Computed values

| Formula | Case | Theory | Remark | Result |
|---|---|---|---|---|
| hydroxylated α-cristobalite SiO2(101) with 4.9 single silanols per nm² | reaction O-Mo(NtBu)2(NMe2)* + H2S → O-Mo(NtBu)2(SH)* + HNMe2 (co-reactant's ligand exchange; following O-H* + Mo(NtBu)2(NMe2)2 → O-Mo(NtBu)2(NMe2)* + HNMe2; the grafted Mo is bonded to one O of the surface), cell cross-section 1.63 nm² parallel to the surface | ωB97M-V//r2SCAN+rVV10 | r2SCAN+rVV10 missed its lab check on barriers | forward barrier from an intermediate state 0.65 eV; ETS relative to separated reactants -0.03 eV; activation energy of the reverse reaction starting from an intermediate 0.89 eV; overall activation energy, largest rise from any state to a later one, with desorption included 0.92 eV |
| melt-quenched amorphous InGaZnO4 (quench rate 3 K/ps) | Ga atom (bonded to 4 O; to 5 O without the defect; 2.33 Å from the defect) at an O vacancy (charge +2; the missing O was bonded to 2 Ga and 2 Zn; nearest metals Ga at 2.1 Å, Zn at 2.2 Å, Zn at 2.3 Å, Ga at 2.3 Å and In at 3.4 Å) | r²SCAN | such values missed their lab check; a learned potential made the glass | C_Q (e²qQ/h) of ⁷¹Ga 19.4 MHz; electric-field-gradient (EFG) asymmetry η 0.56 |
| AlCl* on Mo(110) | - | detailed balance with unit sticking on optB88-vdW//rev-vdW-DF2 | the same calculation in rev-vdW-DF2 missed its lab check on binding energies; some starts fell apart, so it may be short-lived | common logarithm of the desorption rate coefficient k_des in s⁻¹ at 200 °C -12.0; common logarithm of the desorption rate coefficient k_des in s⁻¹ at 300 °C -7.2; common logarithm of the desorption rate coefficient k_des in s⁻¹ at 400 °C -3.9 |
| clean Ru(0001) | Cl atom (bonded to 3 Ru of the surface) of the adsorbed product of the step BCl3 → BCl2* + Cl*, adsorbed at a surface density of 0.99 × 10¹⁴ per cm² | r2SCAN ΔSCF on r2SCAN+rVV10 geometries | its lab check passed, but had no case like this; the product may have lower forms | Fermi-referenced Cl 2p3/2 XPS binding energy calibrated to a single measured peak 198.99 eV |